Calculated properties

Fm-3m NaF(100) on Fm-3m KCl(100) by r²SCAN+rVV10 with HSE06 band edges → hole barrier from NaF into KCl -1.87 eV, electron barrier from KCl into NaF 0.368 eV
R-3m CuAlO2(01-12) on Pnma LaYO3(100) by r²SCAN+rVV10 with HSE06 band edges → hole barrier from CuAlO2 into LaYO3 1.48 eV, electron barrier from LaYO3 into CuAlO2 -1.38 eV
trigonal BaSb2O6(10-11) grown on orthorhombic Ta3N5(001) by r²SCAN+rVV10 with HSE06 band edges → hole barrier from BaSb2O6 into Ta3N5 -2.57 eV, electron barrier from Ta3N5 into BaSb2O6 0.0630 eV
rhombohedral RbLuO2(0001) grown on rhombohedral CrGeTe3(0001) by r²SCAN+rVV10 with HSE06 band edges → hole barrier from RbLuO2 into CrGeTe3 -0.416 eV
Pbca HfO2(010) on Cmcm CsCuO(100), fit 2 by r²SCAN+rVV10 with HSE06 band edges → hole barrier from HfO2 into CsCuO -3.11 eV, electron barrier from CsCuO into HfO2 0.713 eV
cubic TiPtGe(100) grown on triclinic Nb2Se9(001) by r²SCAN+rVV10 with HSE06 band edges → hole barrier from TiPtGe into Nb2Se9 0.323 eV, electron barrier from Nb2Se9 into TiPtGe 0.340 eV
rhombohedral InSe(0001) grown on cubic BeSe(111)A, lattice match 2 by r²SCAN+rVV10 with HSE06 band edges → hole barrier from InSe into BeSe -0.152 eV, electron barrier from BeSe into InSe -2.36 eV
antifluorite Na2O(111) grown on tetragonal CaMoO4(112) by r²SCAN+rVV10 with HSE06 band edges → hole barrier from Na2O into CaMoO4 3.62 eV, electron barrier from CaMoO4 into Na2O 2.39 eV
orthorhombic SrGd2O4(001) grown on orthorhombic BaTiO3(010) by r²SCAN+rVV10 with HSE06 band edges (remark: 4f levels left out) → hole barrier from SrGd2O4 into BaTiO3 0.658 eV, electron barrier from BaTiO3 into SrGd2O4 2.23 eV
cubic ZrOS(110) grown on tetragonal BaTiO3(110) by r²SCAN+rVV10 with HSE06 band edges → hole barrier from ZrOS into BaTiO3 1.86 eV, electron barrier from BaTiO3 into ZrOS 2.06 eV
cubic TbNiSb(110) grown on antifluorite Mg2Si(110) by r²SCAN+rVV10 with HSE06 band edges (remark: 4f levels left out) → hole barrier from TbNiSb into Mg2Si 0.290 eV, electron barrier from Mg2Si into TbNiSb 0.199 eV
spinel ZnRh2O4(111) grown on hexagonal MoSe2(0001) by r²SCAN+rVV10 with HSE06 band edges → hole barrier from ZnRh2O4 into MoSe2 -0.604 eV, electron barrier from MoSe2 into ZnRh2O4 0.929 eV